Computed values

Crystal  Symmetry  Case  Theory  Remark  Result
Y2Si2O7 with an amorphous structure  -  reaction Si-O + NH3 → Si-NH2 + H-O of one molecule with one Si-O bond, site-averaged over 3 representative bonds  rev-vdW-DF2 on r2SCAN+rVV10 geometries  barely checked against measurements; a learned potential made the glass; probably about 0.2 eV too low, to judge by coupled cluster on molecules; the search is unsure in glasses with a metal; at some sites a higher saddle may lie on the way; at some sites it includes a lasting rearrangement of the glass; at some sites the H passes by way of another atom  barrier height ΔE‡ relative to the infinitely separated molecule and glass 2.46 eV
amorphous InGaO_x (In/Ga = 2/1)  -  In atom (bonded to 5 O; to 6 O without the defect; 3.51 Å from the defect) at interstitial H (charge -1; as a hydroxyl; nearest metals In at 2.5 Å, In at 2.6 Å, In at 2.7 Å, Ga at 2.8 Å and Ga at 3.1 Å)  r2SCAN  such values missed their lab check, which had only other elements; a learned potential made the glass; metals trap two of the electrons, and in HSE06 such forms are almost never as stable as charge +1; includes a lasting rearrangement of the glass  QCC C_Q for In-115 171 MHz; asymmetry parameter η of the electric field gradient tensor 0.71
hexagonal La2O3  -  tin substitutional on lanthanum (SnLa), net magnetization 0 μB (q = -1), 1 μB (q = -2), metastable geometry for q = -1  HISS  one charge is never the lowest (negative U); such values missed their lab check  vertical absorption energy for exciting an electron from the defect at charge -2 to the conduction band 2.29 eV
the aqueous cleavage of the Si-O bond of Si(OSiH3)(OH)2-OSiH3 (a cluster model of SiO2) by water  -  1 further explicit water, in pure water, associative path  r2SCAN-D4/SMD//B3LYP-D4  this method missed its lab check  relative Gibbs energy of the pre-reactive complex (25 °C, separated reactants as zero) 8.2 kJ/mol; Gibbs free energy of the first transition state (Si-O bond formation and 2 H transfers) relative to the separated reactants at 25 °C 100.4 kJ/mol; free energy ΔG of the reaction intermediate referenced to infinitely separated reactants (adduct, 25 °C) 75.0 kJ/mol; free energy of the second transition state (Si–O bond breaking) relative to the isolated reactants at 25 °C 75.9 kJ/mol; ΔG(separated reactants → product complex) at 25 °C 22.3 kJ/mol
P-4m2 GaAlAs2 with 3.4×10²⁰ C atoms/cm³ occupying 1.56% of the As positions  -  neutral dopants arranged periodically in an ordered alloy, fixed undoped r2SCAN cell, without spin-orbit interaction  r2SCAN  not checked against measurements  relative band velocity at EF (doped/undoped, with the dopant-array band-folding correction) 0.98; retained spectral weight (unfolded band, Fermi surface) 98 %; C-derived fraction of the band at the Fermi level EF 0.9 %; percentage contribution of the replaced atom to the undoped band at the Fermi level 1.2 %
pristine cobalt (0001) substrate  -  surface Co atom (bonded to 9 Co, and to Cl and W of the adsorbate; 0.1 Å above the adsorbate-free surface's top heavy atom; one of 4 alike) beside reacted WCl6 (split into Cl4W (on Co) and 2 × Cl (on Co)), 1.19 nm⁻² coverage  RPBE ΔSCF on r2SCAN+rVV10 geometries  its lab check passed, but had no case like this; other products may be lower; about the mean of a spin-split line  Co 2p3/2 binding energy shift relative to the substrate peak -0.21 eV
the transition state for diffusion of H into the stepped Ru(10-15) surface  -  the most weakly bound atom of an adsorbed layer of 9.9 H atoms/nm² (10 per cell), with the others left on the surface, between its most stable site up to 2.15 Å deep and that 2.15 to 4.3 Å deep  rev-vdW-DF2  -  largest atomic displacement in the host lattice caused by all the cell's hydrogen atoms together 0.14 angstrom; energy cost of the host-lattice distortion caused by all H atoms in the cell together 0.58 eV
Ti2N  P4_2/mnm  (001) surface plane, anti-rutile-type structure, 18.1 Å slab, relaxed in the 1×1 cell, cut between atomic planes 1.51 Å apart, with Ti and N outermost on both sides, for the Ti atom 1.50 Å below the outermost atom  r2SCAN  r2SCAN probably overstates the clean faces' magnetism  outward displacement from the ideal bulk position -0.03 angstrom; lateral atomic relaxation from the bulk-truncated position 0.01 angstrom; net Bader charge 1.12 e; closest Ti-N contact 2.069 angstrom; on-site magnetic moment m 0.03 μ_B
MoO2Cl2 adsorbed on bare Ni(100)  -  coverage 1.04 per nm², reacted: split into MoO2Cl (on Ni) and Cl (on Ni), 1 Mo-Cl bond opened  r2SCAN+rVV10  this method missed its lab check; other products may be lower  reactive adsorption energy E_ads vs. gas-phase adsorbate (more negative = stronger binding) -4.19 eV
clean GaAs(110)  -  surface As atom (bonded to 3 Ga, and to F of the adsorbate; 0.4 Å below the adsorbate-free surface's top heavy atom) beside reacted F2 (split into F (on As) and F (on Ga)), 0.74 nm⁻² coverage  r2SCAN ΔSCF on r2SCAN+rVV10 geometries  its lab check passed, but had no case like this; its calibration, in a metal, may not carry over; other products may be lower  As 3d5/2 binding energy (referenced to the vacuum level of the adsorbate-free surface, calibrated to one measured line) 47.05 eV
boron diffusion along the CSL heterointerface of Ru(0001) and Ti-terminated TiN(111)  -  periodic interface cell with 16:13 surface cells, 13.9° between the lattices, TiN strain 0.3% × 0.3%  RPBE  the same calculation in r2SCAN missed its lab check; an idealized interface  energy of substitutional B above the most favourable B configuration there 0.70 eV; interstitial B energy relative to the most stable B site there 0.00 eV
bare Ge(100), with buckled dimers (p(2×2))  -  band of the Hf-N stretch of N bonded to two C, Ge and Hf (mixed with the skeletal bend at N bonded to two C, Ge and Hf; skeletal bend at Ge bonded to three Ge and N; one mode per cell) at the reacting site after the step Hf(NMe2)4 → Hf(NMe2)3* + NMe2*, 1.3 nm² cell  r2SCAN+rVV10  not checked against measurements; the product may have lower forms  out-of-plane IR intensity per cell 1.6 km/mol